wurtzite AlN (space group P6$_{3}$mc), titanium–silicon complex (Ti$_{Al}$–Si$_{Al}$), charge -1, spin 3/2, about C1 symmetry, nucleus: Ti with 4 N at 2.07 to 2.24 Å, part of the defect and with the most spin by PBEsol on HSE06 geometries (remark: transition-metal guests' couplings missed their lab check; the orbital term is left out, and may be large) => axial component of the ⁴⁷Ti hyperfine tensor, (A∥ − a$_{iso}$)/2 -1.54 MHz
ordered Hf$_{0.5}$Zr$_{0.5}$O$_{2}$ (space group Pc), yttrium–titanium complex (Y$_{Zr}$–Ti$_{Hf}$), polar orthorhombic phase, Hf and Zr in alternate (001) planes, charge 0, spin 1/2, about C1 symmetry, nucleus: Ti with 7 O at 1.93 to 2.29 Å, part of the defect, 2.03 Å from the atom with the most spin by DD-PBE0 on HSE06 geometries (remark: transition-metal guests' couplings missed their lab check; a lower, rearranged state exists; the orbital term is left out, and may be large) => axial component of the ⁴⁷Ti hyperfine tensor, (A∥ − a$_{iso}$)/2 -0.28 MHz
rutile TiO2 (space group P42/mnm), Mo on Ti's site, charge -1, spin 3/2, about D2h symmetry, nucleus: Ti with 6 O at 1.90 to 2.01 Å, 2.95 Å from the atom with the most spin, mean of 2 alike by r²SCAN on HSE06 geometries (remark: hardly checked against measurements for such a metal; the orbital term is left out, and may be large; in a test radical the isotropic part was over 25% off the all-electron value) => axial component of the ⁴⁷Ti hyperfine tensor, (A∥ − a$_{iso}$)/2 -0.20 MHz
orthorhombic HfO$_{2}$ (space group Pca2$_{1}$), vacancy–titanium complex (V$_{O}$–Ti$_{Hf}$), charge -2, spin 1, on the O site with 4 Hf at a mean 2.18 Å, about C1 symmetry, nucleus: Ti with 6 O at 2.19 to 2.36 Å, part of the defect and with the most spin by r²SCAN on HSE06 geometries (remark: transition-metal guests' couplings missed their lab check; the electron may be partly the host's own; the orbital term is left out, and may be large; in a test radical the isotropic part was over 25% off the all-electron value) => axial component of the ⁴⁷Ti hyperfine tensor, (A∥ − a$_{iso}$)/2 -2.88 MHz
MgO (space group Fm-3m), B on Mg's site next to Ti on Mg's site, charge -1, spin 1, about Cs symmetry, nucleus: Ti with 6 O at 2.08 to 2.28 Å and 1 B at 2.17 Å, part of the defect and with the most spin by PBEsol on HSE06 geometries (remark: transition-metal guests' couplings missed their lab check; the orbital term is left out, and may be large) => axial component of the ⁴⁷Ti hyperfine tensor, (A∥ − a$_{iso}$)/2 -5.05 MHz